First-principles data

formula  case  functional  remark  Zn 2p3/2 binding energy shift relative to the substrate peak [eV]
clean wurtzite ZnO(10-10)  surface Zn atom (bonded to 3 O, and to Cl of the adsorbate; 0.1 Å above the adsorbate-free surface's top heavy atom; one of 3 alike) beside the adsorbed product of the step TiCl3* → TiCl2* + Cl* (earlier: TiCl4 dissociates at its bond to Cl), surface concentration Γ = 0.75 nm⁻²  PBEsol ΔSCF on r²SCAN+rVV10 geometries  its lab check passed, but had no case like this; the product may have lower forms  0.58